First-principles data

According to r2SCAN-D4//ωB97X-D3(BJ), the reactant-side complex (gas-phase ligand exchange, RhF6 + TiCl4 → RhClF5 + TiCl3F) (2S + 1 = 4) (remark: not checked against measurements) has a relative enthalpy ΔH at 298 K (isolated reactants taken as zero) of -83.2 kJ mol⁻¹.

According to HSE06, a Pb dopant on a Zr site (PbZr) in monoclinic zirconia (P21/c, monoclinic) (charge -1, spin 1/2, about C1 symmetry, nucleus: O with 3 Zr at 2.13 to 2.21 Å and 1 Pb at 2.31 Å, 2.31 Å from the atom with the most spin) (remark: this charge is never the stable one) has a p-orbital spin population in the atom's PAW sphere of 0.085 electrons.

At the PBEsol level, Co (P63/mmc) (under a constant hydrostatic tension of 2 GPa, in tension along [0001], other stresses relaxed, stress and strain counted from the hydrostatic state) (remark: past the first instability in PBEsol) shows a lowest normal-mode frequency of a small supercell at tensile strain ε = 12.5% (centre-of-mass translations omitted, negative for an unstable mode) of -2.15 THz and a lowest normal-mode frequency of a small supercell at tensile strain ε = 20% (centre-of-mass translations omitted, negative for an unstable mode) of -3.90 THz.

At the harmonic transition-state theory on r2SCAN+rVV10//rev-vdW-DF2 level, IrCl(CO)3* → Ir(CO)3* + Cl* on Ir(111) precovered with 6.8 Cl/nm² (lateral cell area: 1.03 nm²) (remark: the same calculation in rev-vdW-DF2 missed its lab check on clean surfaces' barriers; the barrier may be too high, as the path starts above the reactants' lowest state; the saddle has no imaginary mode on a rigid slab; may be too fast, as any rise to the separated fragments isn't counted) shows a log10 k_fwd (s⁻¹) at 200 °C of 5.7, a log10 k_fwd (s⁻¹) at 300 °C of 7.0, a log10 k_fwd (s⁻¹) at 400 °C of 7.8 and a common logarithm of the reaction probability per surface collision from the gas phase at 300 °C, layer blocking not included of 0.0.

At the r2SCAN+rVV10 level, an orthorhombic (Pca2_1) ZrO2(001) ferroelectric capacitor with W(110) electrodes at zero bias (8 cation planes thick, bcc W strained to fit the film, abrupt single-domain model, polarization counted from cubic fluorite, with 1/2 O added for each outermost cation at its top interface, polarized away from the top interface, planes counted from the interface that the polarization points away from) (remark: not checked against measurements) shows a LDOS at EF (cation plane 1) of 0.059 per eV per cation, a LDOS at EF (cation plane 2) of 0.0034 per eV per cation, a LDOS at EF (cation plane 3) of 0.00019 per eV per cation, a LDOS at EF (cation plane 4) of 1.8e-05 per eV per cation, a LDOS at EF (cation plane 5) of 5e-05 per eV per cation and a LDOS at EF (cation plane 6) of 0.00060 per eV per cation.

According to HSE06 (partly with r2SCAN force constants) + T-matrix and Boltzmann transport, a Fe dopant on a Sn site (FeSn) in rutile tin dioxide (1 × 10^20 defects per cm^3, each with charge -1 and 5 unpaired electrons, no phonon scattering by free carriers) (remark: the same calculation in r2SCAN missed its lab check on dopants that give free carriers; leaves out scattering by the defect's spin or reorientation) has an avg. phonon-defect scattering rate (ΔM only, f = 1.5 THz) of 0.21 ns⁻¹, an avg. phonon-defect scattering rate (ΔM only, f = 2 THz) of 0.71 ns⁻¹, an avg. phonon-defect scattering rate (ΔM only, f = 3 THz) of 4.4 ns⁻¹, an avg. phonon-defect scattering rate (ΔM only, f = 4 THz) of 21 ns⁻¹, an avg. phonon-defect scattering rate (ΔM only, f = 6 THz) of 42 ns⁻¹ and an avg. phonon-defect scattering rate (ΔM only, f = 8 THz) of 31 ns⁻¹.

According to rev-vdW-DF2, Ta(CH3O)5(NH3)(ads) → Ta(CH3O)4(NH3)(ads) + CH3O(ads) on ε-TaN(10-11) (N termination) (remark: this method puts whole depositions too far uphill) has a ΔrE for separately adsorbed species of -1.65 eV.

At the optB88-vdW//rev-vdW-DF2 level, I loss from SiH2I2* to give SiH2I* and I* on the Si-terminated (111) facet of C54-type TiSi2 already carrying 8.8 Si adatoms per nm² (lateral cell area: 1.36 nm²) (remark: not checked against measurements) shows a ΔrE for separately adsorbed species of -0.60 eV.

According to HSE06 ΔSCF on r2SCAN geometries, an O atom (neighbours Ga at 1.84 Å (which has 4 O), Ga at 1.89 Å (4 O), Ga at 1.95 Å (5 O); 2.71 Å from the defect) at an O vacancy (charge 0; the missing O was bonded to 3 Ga; nearest metals Ga at 1.5 Å, Ga at 1.8 Å, Ga at 2.4 Å, Ga at 2.9 Å and In at 3.6 Å) in amorphous In-Ga-O with In:Ga = 1:5 (remark: not checked against measurements; a learned potential made the glass) has an O 1s core-level binding energy shift relative to the O average in the defect-free film of 1.04 eV.

According to HSE06, a C dopant on an Al site adjacent to a La dopant on an Al site (CAl–LaAl) in corundum (alumina) (charge 0, spin 1/2, about C1 symmetry, nucleus: O with 1 C at 1.34 Å and 2 Al at 1.90 to 2.05 Å, 1.34 Å from the atom with the most spin) has a ¹⁷O principal hyperfine coupling constant (smallest in magnitude) of -22.3 MHz, an oxygen-17 hyperfine interaction tensor eigenvalue with the middle absolute value of -23.0 MHz, a largest-magnitude principal value of the ¹⁷O hyperfine tensor of -63.2 MHz and a core-polarization contribution to the ¹⁷O isotropic hyperfine coupling constant of 8.47 MHz.

At the r2SCAN+rVV10 level, tungsten disulfide (P63/mmc, hexagonal) (2H structure, tensile strain applied along [2-1-10], other strain components free to relax) shows an energy relative to the unstrained structure at 1% tensile strain of 1.3 meV per atom, an energy relative to the unstrained structure at 2.5% tensile strain of 7.9 meV per atom, an energy relative to the unstrained structure at 5% tensile strain of 29.6 meV per atom, an energy relative to the unstrained structure at 7.5% tensile strain of 62.2 meV per atom, an energy relative to the unstrained structure at 10% tensile strain of 103.1 meV per atom and an energy relative to the unstrained structure at 12.5% tensile strain of 150.1 meV per atom.

According to r2SCAN with HSE06 band edges, a Pt dopant on an Al site (PtAl) in ordered In0.5Al0.5P (P-4m2, tetragonal) (remark: spin-orbit coupling matters here, and is left out; less sure for a partly filled d or f shell; a charge may not be stable) has a (2+/1+) defect level above the top of the valence band of 0.01 eV and a (2+/1+) defect level below the bottom of the conduction band of 2.26 eV.

According to r2SCAN+rVV10 with PBEsol's Born charges and ε∞, rutile-type TiO2 with 1 Bi and 1 Ta substituted on the Ti sublattice per 16-formula-unit cell (lowest in energy of the configurations sampled, zero-stress P1 structure, undistorted rutile axes a ≤ b, monodomain at 0 K with strain held fixed) (remark: this method missed its lab check; the rutile cell can't hold a distortion that may lower it; a very soft mode makes the permittivity uncertain along one axis; functionals disagree on how polar it is; the cell is polar, so this may be a frozen ferroelectric's response; undoped rutile TiO2 comes out much too soft) has a static relative permittivity εr (lowest principal value) of 154, a principal static dielectric constant ε2 (ε1 ≤ ε2 ≤ ε3) of 224 and a largest principal component of the total (electronic + ionic) static dielectric tensor of 530.

According to harmonic transition-state theory on optB88-vdW//rev-vdW-DF2, loss of one H atom from adsorbed CH3N(CH2)CH2CH2N(CH3)CH3 to the surface, forming CH3N(CH)CH2CH2N(CH3)CH3* and H*, on Al-terminated Ni2Al3(10-11) (remark: the same calculation in rev-vdW-DF2 missed its lab check on barriers; the barrier may be too low, as DFT didn't follow the whole path) has a log10 k_fwd (s⁻¹) at 200 °C of 2.7, a log10 k_fwd (s⁻¹) at 300 °C of 4.8, a log10 k_fwd (s⁻¹) at 400 °C of 6.2 and a log10(k_rev/s⁻¹) at 300 °C, per site at unit coverages of 3.8.

According to PBEsol on rescaled r2SCAN geometries, a freestanding 1.1-nm-thick (001)-oriented thin film of zirconium disilicide (Cmcm, orthorhombic) (thickness of 6 atomic planes) (remark: not checked against measurements) has an energy per atom relative to the bulk crystal at 0 K of 0.321 eV/atom and a surface excess energy based on nominal area at 0 K of 1.71 J/m^2.

At the HSE06 ΔSCF on HSE06+D3(BJ) geometries level, an S atom (bonded to 3 Mo at 2.38 to 2.39 Å; 3.1 Å from the defect's centre; 1.6 Å into the monolayer MoS2 from the interface) at S on O's site (charge 0; 1.0 Å into the amorphous Al2O3 from the interface) in a stack of amorphous Al2O3 on monolayer MoS2 (remark: atoms' shifts narrowly missed their lab check; one small model of the interface) shows a ΔEB(S 2p) relative to the mean defect-free monolayer MoS2 line of -0.05 eV.